Simulation summary

Formula	Symmetry	Case	Functional	Remark	Result
MgZr₄Se₈	C2/m	S substituting for Se (S_Se) (site 1 of 3), 1 out of 16	r2SCAN	-	lattice constant a 12.99 Å; lattice constant b 7.528 Å; lattice constant c 9.097 Å; mean distance from the doped site to its 4 nearest neighbours 2.621 Å; change in volume per atom -0.845 %
LaAg₂Sn₂	I4/mmm	(1 0 0)-oriented surface, t_film = 9.0 Å	HSE06	doubtful: it includes the strain energy of another functional's geometry	surface energy 1.07 J/m2
YbRu₂Si₂	I4/mmm	(1 0 0)-oriented surface, t_film = 8.3 Å	PBEsol	-	surface energy 2.28 J/m2
BaAu₂SnSb	I4̄m2	neutral Sb on the Sn site (Sb_Sn), 25-atom supercell, referenced to the pure elements	PET-OMat-S (machine-learned potential)	-	defect formation energy 0.15 eV
Cd5Se2Te3	Imm2	neutral Te vacancy (site 2 of 2), 30-atom cell, from the pure elements	r2SCAN+SOC	doubtful: it includes the strain energy of another functional's geometry	defect formation energy 2.78 eV
MnRu₅	Amm2	-	r2SCAN	-	density of states within about 0.4 eV of the Fermi level 0.872 states/eV per atom
HfMn2P2	-	(100) film, about 8 Å thick (on the ordered crystal's own axes), with Re for the outermost Mn	PBEsol	-	calculated band gap 0.00 eV
Sc₈AgAu₃Hg₂Al₂	Cm	-	PET-MAD-S 1.6 (machine-learned potential)	-	shear modulus (Hill average) 33.97 GPa; Young's modulus (Hill average) 90.11 GPa; highest zone-centre vibration of the computed cell 288.7 cm⁻¹; energy of mixing from Sc4Ag2HgAl and Sc4Au2HgAl in the R-3m structure -0.800 meV/atom; Poisson's ratio (Hill average) 0.326; longitudinal speed of sound in a polycrystal 4.104 km/s
Sn₃Te₄	R3̄m	neutral Te self-interstitial (Teᵢ), 28-atom host supercell	LDA	-	density of states within about 0.4 eV of the Fermi level 0.457 states/eV per atom
CaPd₂InGa	-	thin film exposing the (100) face, ~9 Å thick, indexed on the ordered crystal's axes, outermost Ga replaced by Al	r2SCAN	-	work function 3.90 eV
BaCaSi	Pnma	(0 1 0)-oriented surface, t_film = 12.5 Å	r2SCAN+D3(BJ)-ATM	-	ionization energy 2.83 eV
NaCuBrI	P3m1	(112̄0)-oriented surface, t_film = 6.5 Å	AM05	-	electron affinity 2.63 eV
CoNiCu₃Al₅	P4mm	-	PBEsol	-	energy of formation -0.40 eV/atom
Fe₂PtPdNi₈	P4/mmm	neutral Ni vacancy defect (Vac_Ni) (site 3 of 3), 48-atom host supercell	PBEsol	-	density of states within about 0.4 eV of the Fermi level 1.043 states/eV per atom; spin polarisation near the Fermi level -44.00 %; net spin moment of the cell 43.84 μB; largest spin moment on one atom 2.942 μB
L21 TiCo₂Al	-	(1 1 0)-oriented surface, t_film = 8.1 Å	r2SCAN	-	surface energy 2.55 J/m2
CsLiPbSe₂	C2/m	(0 0 1)-oriented surface, t_film = 9.8 Å	HSE03+SOC	-	electron affinity 2.21 eV